[DFT (r2SCAN)] tetragonal In₆PAs₃Sb₂ (space group P4̄m2, No. 115), As_Sb⁰, 24 atoms per supercell: avg. 1NN radial relaxation around the defect (+ outward, − inward) = -0.126 angstrom, largest host-atom relaxation distance = 0.133 angstrom
[rVV10] orthorhombic MgSnO₂ (space group Aem2, No. 39), Va_Sn⁰, 32 atoms per supercell: avg. 1NN radial relaxation around the defect (+ outward, − inward) = 0.254 angstrom, largest host-atom relaxation distance = 0.680 angstrom
[DFT (r2SCAN)] rhombohedral Ca₂Pt₃Cu (space group R3̄m, No. 166), Va_Ca⁰, 24 atoms per supercell: avg. 1NN radial relaxation around the defect (+ outward, − inward) = -0.044 angstrom, largest host-atom relaxation distance = 0.439 angstrom
[hybrid DFT (HSE06)] orthorhombic Hf₃N₂O₃ (space group Cmc2₁, No. 36), Va_N⁰ (3-fold site), 32 atoms per supercell: avg. 1NN radial relaxation around the defect (+ outward, − inward) = -0.011 angstrom, largest host-atom relaxation distance = 0.103 angstrom
[DFT (r2SCAN)] tetragonal CaAg₂Si₂ (space group I4/mmm, No. 139), Va_Ca⁰, 25 atoms per supercell: avg. 1NN radial relaxation around the defect (+ outward, − inward) = -0.009 angstrom, largest host-atom relaxation distance = 0.025 angstrom
[DFT (r2SCAN)] trigonal Sr₃HfFe₂O₉ (space group P3̄m1, No. 164), Va_Fe⁰, 45 atoms per supercell: avg. 1NN radial relaxation around the defect (+ outward, − inward) = 0.203 angstrom, largest host-atom relaxation distance = 0.266 angstrom
[DFT (r2SCAN)] triclinic Mg₅Pt₄Zn₄ (space group P1̄, No. 2), Va_Pt⁰, 26 atoms per supercell: avg. 1NN radial relaxation around the defect (+ outward, − inward) = 0.012 angstrom, largest host-atom relaxation distance = 0.228 angstrom
[DFT (r2SCAN)] SiBi3O7 (space group P63), neutral O vacancy (1-fold site), 44-atom cell: avg. 1NN radial relaxation around the defect (+ outward, − inward) = 0.427 angstrom, largest host-atom relaxation distance = 0.427 angstrom
[hybrid DFT (HSE06)] Ga8PAs4Sb3 (space group Cm), neutral P-on-Sb antisite (site 1 of 3), 32-atom cell: avg. 1NN radial relaxation around the defect (+ outward, − inward) = -0.175 angstrom, largest host-atom relaxation distance = 0.252 angstrom
[DFT (PBEsol)] tetragonal FePd₉Ag₂ (space group P4/mmm, No. 123), Va_Ag⁰, 24 atoms per supercell: avg. 1NN radial relaxation around the defect (+ outward, − inward) = -0.042 angstrom, largest host-atom relaxation distance = 0.071 angstrom
[DFT (PBEsol)] tetragonal MgMnSi (space group P4/nmm, No. 129), Va_Mn⁰, 24 atoms per supercell: avg. 1NN radial relaxation around the defect (+ outward, − inward) = -0.149 angstrom, largest host-atom relaxation distance = 0.227 angstrom
[DFT (r2SCAN)] trigonal ScPdP (space group P31m, No. 157), Va_P⁰ (next to 6 Pd and 3 Sc), 27 atoms per supercell: avg. 1NN radial relaxation around the defect (+ outward, − inward) = -0.068 angstrom, largest host-atom relaxation distance = 0.113 angstrom
[DFT (r2SCAN)] rhombohedral Ti₅V₈ (space group R3̄m, No. 166), Va_V⁰ (12-fold site), 52 atoms per supercell: avg. 1NN radial relaxation around the defect (+ outward, − inward) = -0.102 angstrom, largest host-atom relaxation distance = 0.617 angstrom
[DFT (r2SCAN)] In2TeSe (space group R-3m), neutral In vacancy, 28-atom cell: avg. 1NN radial relaxation around the defect (+ outward, − inward) = 0.047 angstrom, largest host-atom relaxation distance = 0.141 angstrom
[DFT (PBEsol)] tetragonal Fe₂Pt₃Ni₃ (space group I4₁22, No. 98), Va_Ni⁰ (next to 4 Fe, 4 Ni and 4 Pt), 32 atoms per supercell: avg. 1NN radial relaxation around the defect (+ outward, − inward) = -0.015 angstrom, largest host-atom relaxation distance = 0.048 angstrom
[DFT (r2SCAN)] triclinic BaAg₃Sb₂ (space group P1̄, No. 2), Va_Sb⁰ (5-fold site), 24 atoms per supercell: avg. 1NN radial relaxation around the defect (+ outward, − inward) = -0.114 angstrom, largest host-atom relaxation distance = 0.346 angstrom
[DFT (r2SCAN)] triclinic PbBi₃Fe₃TiO₁₂ (space group P1, No. 1), Va_O⁰ (site 6 of 12), 40 atoms per supercell (remark: not the ground state; doubtful: the result may have an error that comes from the set-up or the analysis): avg. 1NN radial relaxation around the defect (+ outward, − inward) = 0.224 angstrom
[DFT (r2SCAN)] monoclinic HfTi₃Ni₃Si₅ (space group Pm, No. 6), Va_Ti⁰ (next to 3 Ni, 7 Si and 2 Ti), 24 atoms per supercell: avg. 1NN radial relaxation around the defect (+ outward, − inward) = -0.062 angstrom, largest host-atom relaxation distance = 1.094 angstrom
[DFT (r2SCAN)] monoclinic Ca₃La₃Pd₄ (space group C2, No. 5), La_Pd⁰ (site 3 of 3), 30 atoms per supercell: avg. 1NN radial relaxation around the defect (+ outward, − inward) = 0.176 angstrom, largest host-atom relaxation distance = 0.282 angstrom
[DFT (r2SCAN)] Co2PtNi2Al5 (space group P4mm), neutral Al vacancy (next to 5 Al, 4 Co and 4 Pt), 40-atom cell: avg. 1NN radial relaxation around the defect (+ outward, − inward) = -0.036 angstrom, largest host-atom relaxation distance = 0.132 angstrom
[DFT (r2SCAN)] tetragonal Au₁₂AgZn₃ (space group P4/mmm, No. 123), Va_Au⁰ (site 2 of 5), 32 atoms per supercell: avg. 1NN radial relaxation around the defect (+ outward, − inward) = -0.061 angstrom, largest host-atom relaxation distance = 0.100 angstrom
[DFT (r2SCAN)] tetragonal CaLaSe₂ (space group I4₁/amd, No. 141), La_Ca⁰, 32 atoms per supercell: avg. 1NN radial relaxation around the defect (+ outward, − inward) = 0.067 angstrom, largest host-atom relaxation distance = 0.073 angstrom
[DFT (r2SCAN)] Zn2SSe (space group Pm), neutral S vacancy (site 2 of 3), 24-atom cell: avg. 1NN radial relaxation around the defect (+ outward, − inward) = -0.112 angstrom, largest host-atom relaxation distance = 0.670 angstrom
[DFT (r2SCAN)] trigonal Ti₂NbRu₆Al₃ (space group P3̄m1, No. 164), Al_Ru⁰ (next to 4 Al, 1 Nb and 3 Ti), 36 atoms per supercell: avg. 1NN radial relaxation around the defect (+ outward, − inward) = 0.096 angstrom, largest host-atom relaxation distance = 0.117 angstrom
[DFT (r2SCAN)] rhombohedral CsK₂Au₃Sb₂ (space group R3̄m, No. 166), Va_K⁰, 32 atoms per supercell: avg. 1NN radial relaxation around the defect (+ outward, − inward) = -0.036 angstrom, largest host-atom relaxation distance = 1.670 angstrom
[DFT (r2SCAN)] monoclinic WSn₃S₄Se₄ (space group Cm, No. 8), Va_Se⁰ (site 3 of 3), 24 atoms per supercell: avg. 1NN radial relaxation around the defect (+ outward, − inward) = 0.277 angstrom, largest host-atom relaxation distance = 0.309 angstrom
[DFT (r2SCAN)] VMo3Ge5Si3 (space group Pm), neutral V-on-Mo antisite (site 1 of 3), 24-atom cell: avg. 1NN radial relaxation around the defect (+ outward, − inward) = -0.024 angstrom, largest host-atom relaxation distance = 0.041 angstrom
[DFT (PBEsol)] tetragonal Ga₅Al₂As₇ (space group I4̄m2, No. 119), Va_Al⁰, 28 atoms per supercell: avg. 1NN radial relaxation around the defect (+ outward, − inward) = -0.206 angstrom, largest host-atom relaxation distance = 0.224 angstrom
[r2SCAN+rVV10] trigonal TiMoSeTe₃ (space group P3m1, No. 156), Va_Ti⁰ (site 2 of 2), 36 atoms per supercell: avg. 1NN radial relaxation around the defect (+ outward, − inward) = -0.111 angstrom, largest host-atom relaxation distance = 0.119 angstrom
[DFT (r2SCAN)] FePtPd3Ni3 (space group P-4m2), neutral Pt-on-Pd antisite (next to 2 Fe, 6 Ni, 2 Pd and 2 Pt), 32-atom cell: avg. 1NN radial relaxation around the defect (+ outward, − inward) = -0.003 angstrom, largest host-atom relaxation distance = 0.015 angstrom
[DFT (r2SCAN)] trigonal Sc₄Ga₂CN (space group P3̄m1, No. 164), Ga_Sc⁰ (next to 3 N), 32 atoms per supercell: avg. 1NN radial relaxation around the defect (+ outward, − inward) = 0.188 angstrom, largest host-atom relaxation distance = 0.306 angstrom
[DFT (r2SCAN)] tetragonal Hf₁₂Al₃Sn (space group P4/mmm, No. 123), Va_Hf⁰ (site 4 of 5), 32 atoms per supercell: avg. 1NN radial relaxation around the defect (+ outward, − inward) = -0.008 angstrom, largest host-atom relaxation distance = 0.044 angstrom